Si₂Cl₆* → 2 SiCl₃* over Cl-covered, Si-terminated NiSi₂(111) at an Cl density of 7.8 nm⁻², 1.15 nm² cell | optB88-vdW//rev-vdW-DF2 (remark: the same calculation in rev-vdW-DF2 missed its lab check on clean surfaces' barriers; only an estimate, as no saddle converged) | activation barrier from the adsorbed reactant: 2.99 eV | energy of the transition state relative to the gas-phase reactant: 2.45 eV
SiH₂OC(CF₃)(CHC(CF₃)(O))* → hfac* + SiH₂* on Ir(100), hfac: hexafluoroacetylacetonate | r²SCAN+rVV10//rev-vdW-DF2 (remark: the same calculation in rev-vdW-DF2 missed its lab check; the saddle is mainly another motion than the bond's breaking; further bonds break past the saddle) | activation barrier from the adsorbed reactant: 0.29 eV
scission of Si₃H₈* into SiH₃SiH₂* and SiH₃* on Si-terminated MoSi₂ (112) in its tetragonal form, precovered with 9.7 CO per nm², 1.24 nm² cell | rev-vdW-DF2 (remark: this method missed its lab check on clean surfaces' barriers; the surface itself rearranges; the layer rearranges into a lower form than its reference; the layer has a lower arrangement that the search missed; counts from the reactant's rearranged layer; may include a further rebuilding of the surface; only an estimate, as no saddle converged) | activation barrier from the adsorbed reactant: 2.90 eV
conversion of adsorbed Cu(acac)2 into adsorbed Cu(acac) plus adsorbed acac on Al-terminated θ-CuAl₂(001) covered beforehand with 5.5 C₂H₅ per nm², 1.83 nm² cell, acac: acetylacetonate | optB88-vdW//rev-vdW-DF2 (remark: the same calculation in rev-vdW-DF2 missed its lab check on clean surfaces' barriers; the surface itself rearranges; the layer rearranges into a higher form than its reference, and a lower one may exist; an adsorbed state may be short-lived; it may split as it lands) | activation barrier from the adsorbed reactant: 0.00 eV
the reaction Rh(acac)(CO)2* → Rh(acac)(CO)* + CO* on Rh(211) precovered with 1.7 acac per nm², 1.78 nm² cell, acac: acetylacetonate | optB88-vdW//rev-vdW-DF2 (remark: the same calculation in rev-vdW-DF2 missed its lab check on clean surfaces' barriers) | activation barrier from the adsorbed reactant: 0.60 eV
reaction AlH3(N(CH3)3)* → AlH2(N(CH3)3)* + H* on Al/Ir-terminated IrAl(110) precovered with 3.9 Al per nm², 1.02 nm² cell | rev-vdW-DF2 (remark: this method missed its lab check on clean surfaces' barriers; the surface itself rearranges; the barrier may be far too high, as the path may not begin at the reactant's lowest pose; the saddle has no imaginary mode on a rigid slab; an earlier saddle may be higher) | activation barrier from the adsorbed reactant: 0.31 eV
reaction SiH3Cl* → SiH3* + Cl* on Si-terminated IrSi(011) (axes b < a < c) precovered with 2.5 CH2CHCH2 per nm², 1.57 nm² cell | rev-vdW-DF2 (remark: this method missed its lab check on clean surfaces' barriers; the saddle has no imaginary mode on a rigid slab; the layer rearranges into a higher form than its reference, and a lower one may exist; the saddle is mainly another motion than the bond's breaking; further bonds break past the saddle) | activation barrier from the adsorbed reactant: 0.61 eV | reverse activation barrier from the separately adsorbed products: 2.10 eV | energy of the transition state relative to the gas-phase reactant: 0.30 eV
the reaction Ru(cymene)(tmm)* → Ru(CH2C(CH)CH2)(cymene)* + H* on Ru(0001) precovered with 7.5 NH per nm², 1.59 nm² cell, cymene: p-cymene, tmm: trimethylenemethane | rev-vdW-DF2 (remark: this method missed its lab check on clean surfaces' barriers; the layer has a lower arrangement that the search missed) | activation barrier from the adsorbed reactant: 0.86 eV
the reaction Ni(dmap)* → Ni* + dmap* on Ni/Si-terminated NiSi(010) (axes b < a < c), dmap: 1-dimethylamino-2-propoxide | r²SCAN+rVV10//rev-vdW-DF2 (remark: the same calculation in rev-vdW-DF2 missed its lab check) | activation barrier from the adsorbed reactant: 0.80 eV
AlH₂(CH₃O)* → AlH(CH₃O)* + H* over the clean Al-terminated D023-ZrAl₃(110) surface | r²SCAN+rVV10//rev-vdW-DF2 (remark: the same calculation in rev-vdW-DF2 missed its lab check) | activation barrier from the adsorbed reactant: 0.32 eV | energy of the transition state relative to the gas-phase reactant: -2.46 eV
reaction Hf(NH3)CpCl* → HfCpCl* + NH3* on Hf/N-terminated HfN(100) | rev-vdW-DF2 (remark: this method missed its lab check) | activation barrier from the adsorbed reactant: 0.17 eV
the reaction Ni(CH2CHCH2)(Cp)* → Ni(cyclo[CCHCHCHCH])(CH2CHCH2)* + H* on Ni-terminated δ-Ni2Si(100) (axes b < a < c) precovered with 2.9 N(CH3)2 per nm², 1.05 nm² cell | optB88-vdW//rev-vdW-DF2 (remark: the same calculation in rev-vdW-DF2 missed its lab check on clean surfaces' barriers; the layer rearranges into a higher form than its reference, and a lower one may exist; an adsorbate's ring lies on the surface, and has nearly left its metal) | activation barrier from the adsorbed reactant: 0.89 eV
SiClCH₃* → CH₃* + SiCl* on Co/Si-terminated CoSi₂(110) | RPBE//rev-vdW-DF2 | activation barrier from the adsorbed reactant: 0.94 eV
ligand-loss step in which adsorbed Al(CH₃CH(CH₂)CH₃)(EtCp) sheds its EtCp ring, which stays adsorbed, leaving Al(CH₃CH(CH₂)CH₃)*, on the RuAl(110) surface terminated by both Al and Ru | optB88-vdW//rev-vdW-DF2 (remark: the same calculation in rev-vdW-DF2 missed its lab check; an adsorbate's ring lies on the surface, and has nearly left its metal) | activation barrier from the adsorbed reactant: 0.14 eV
reaction Ti(CH3)CpCl2* → TiCpCl2* + CH3* on Al-terminated Al3Ti(110) | optB88-vdW//rev-vdW-DF2 (remark: the same calculation in rev-vdW-DF2 missed its lab check) | activation barrier from the adsorbed reactant: 0.72 eV
reaction Ti(CH3)2Cp2* → Ti(CH3)2(Cp)* + (Cp)* on Si-terminated C54-TiSi2(111) precovered with 7.7 CH3 per nm², 1.82 nm² cell | rev-vdW-DF2 (remark: this method missed its lab check on clean surfaces' barriers; the surface itself rearranges; only an estimate, as no saddle converged) | activation barrier from the adsorbed reactant: 2.83 eV | energy of the transition state relative to the gas-phase reactant: 2.25 eV
Cl loss from adsorbed AlCl₃ to give AlCl₂* and Cl* on the Al/Ni termination of NiAl(110) after preadsorption of 3.2 CH₂CHCH₂/nm², 0.94 nm² cell | optB88-vdW//rev-vdW-DF2 (remark: the same calculation in rev-vdW-DF2 missed its lab check on clean surfaces' barriers; the surface itself rearranges) | activation barrier from the adsorbed reactant: 0.53 eV | energy of the transition state less that on the clean surface, both relative to the gas: -0.03 eV
the reaction N(CH3)2* → CH3NCH2* + H* on Si/Ti-terminated Ti5Si3(0001) | RPBE//rev-vdW-DF2 (remark: the program warned about an electronic state; the saddle has no imaginary mode on a rigid slab; the saddle is mainly another motion than the bond's breaking) | activation barrier from the adsorbed reactant: 0.86 eV
SiH₄* → SiH₃* + H* on Mo(321) precovered with 7.2 Cl/nm², 1.11 nm² cell | RPBE//rev-vdW-DF2 (remark: an adsorbed state may be short-lived; it may split as it lands; the reactant is unbound in this method, so this means little) | activation barrier from the adsorbed reactant: 0.02 eV
SiI₃N(CH₃)₂* dissociation to N(CH₃)₂* + SiI₃* on Mo₅Si₃(110)-Si | r²SCAN+rVV10//rev-vdW-DF2 (remark: the same calculation in rev-vdW-DF2 missed its lab check; the path may rise further; only an estimate, as no saddle converged) | activation barrier from the adsorbed reactant: 0.03 eV | energy of the transition state relative to the gas-phase reactant: -1.02 eV
H loss from BH₂N(C(CH₃)(NCH₃))(CH₃)* to give BHN(C(CH₃)(NCH₃))(CH₃)* + H* on the Ni(111) facet | r²SCAN+rVV10//rev-vdW-DF2 (remark: the same calculation in rev-vdW-DF2 missed its lab check; a lower, chelated state may have been missed) | activation barrier from the adsorbed reactant: 0.37 eV
the reaction C2* → 2 C* on Al-terminated Ni2Al3(10-11) | rev-vdW-DF2 (remark: this method missed its lab check; the saddle has no imaginary mode on a rigid slab; a much lower path may exist) | activation barrier from the adsorbed reactant: 1.94 eV
the reaction CH2CHCH* → CH2CHC* + H* on Pt(111) | r²SCAN+rVV10//rev-vdW-DF2 (remark: the same calculation in rev-vdW-DF2 missed its lab check) | activation barrier from the adsorbed reactant: 0.36 eV
reaction SiH₂Cl₂* → SiH₂Cl* + Cl* on Si-terminated TaSi₂(10-12) precovered with 7.9 CH₃O per nm², 1.53 nm² cell | r²SCAN+rVV10//rev-vdW-DF2 (remark: the same calculation in rev-vdW-DF2 missed its lab check on clean surfaces' barriers; the surface itself rearranges; the layer rearranges into a lower form than its reference; an adsorbed state may be short-lived; it may split as it lands; the layer has a lower arrangement that the search missed; the saddle has no imaginary mode on a rigid slab; counts from the reactant's rearranged layer; the top may be too high, as its layer is in a higher form than the reactant's; the search may have missed a lower arrangement of the layer; may include a further rebuilding of the surface; a lower path, on which other bonds change too, may exist; the barrier may be too low, as DFT didn't follow the whole path) | activation barrier from the adsorbed reactant: 0.92 eV
reaction TaCp2(NH)* → TaCp(NH)* + (Cp)* on N-terminated ε-TaN(10-11) | optB88-vdW//rev-vdW-DF2 (remark: the same calculation in rev-vdW-DF2 missed its lab check; the barrier may be far too high, as the path may not begin at the reactant's lowest pose; an earlier saddle may be higher) | activation barrier from the adsorbed reactant: 0.57 eV
reaction SiH3CH3* → SiH2CH3* + H* on Si-terminated MnP-type RhSi(011) (axes b < a < c) precovered with 4.4 PF3 per nm², 1.58 nm² cell | rev-vdW-DF2 (remark: this method missed its lab check on clean surfaces' barriers) | activation barrier from the adsorbed reactant: 0.10 eV | reverse activation barrier from the separately adsorbed products: 0.56 eV
the reaction Si3H8* → SiH3SiHSiH3* + H* on Si-terminated tetragonal WSi2(112) precovered with 6.4 Br per nm², 1.24 nm² cell | rev-vdW-DF2 (remark: this method missed its lab check on clean surfaces' barriers; the surface itself rearranges; the layer has a lower arrangement that the search missed; the layer rearranges into a higher form than its reference, and a lower one may exist) | activation barrier from the adsorbed reactant: 1.04 eV
reaction CoCp2* → Co(Cp)* + (Cp)* on Co/Si-terminated CoSi(100) precovered with 5.1 CH3 per nm², 1.56 nm² cell | rev-vdW-DF2 (remark: this method missed its lab check on clean surfaces' barriers; a lower path may have been missed; DFT didn't follow the whole path) | activation barrier from the adsorbed reactant: 1.97 eV | energy of the transition state relative to the gas-phase reactant: 1.13 eV
reaction Hf(MeCp)2(CH3)* → Hf(MeCp)2* + CH3* on Si-terminated HfSi(210) (axes b < c < a) | rev-vdW-DF2 (remark: this method missed its lab check) | activation barrier from the adsorbed reactant: 0.98 eV
reaction Cu(CH₃C(O)CHC(CH₂)O)* → Cu* + CH₃C(O)CHC(CH₂)O* on Al/Cu-terminated η2-CuAl(001) (axes b < c < a) | rev-vdW-DF2 (remark: this method missed its lab check) | activation barrier from the adsorbed reactant: 0.64 eV